Nb_Hf–C_O in baddeleyite-type HfO2 (charge -2, spin 1/2, on the O site with 4 Hf at a mean 2.20 Å, about C1 symmetry, nucleus: Hf with 7 O at 2.05 to 2.27 Å, 3.43 Å from the atom with the most spin) was studied in HSE06 (remark: hardly checked against measurements for such a metal; the isotropic part lacks core polarization), where its principal component of A(¹⁷⁷Hf) with the smallest absolute value equals 9.46 MHz, its ¹⁷⁷Hf principal hyperfine coupling constant (middle by magnitude) equals 10.0 MHz and its ¹⁷⁷Hf HFC principal value Aii (greatest in magnitude) equals 10.2 MHz.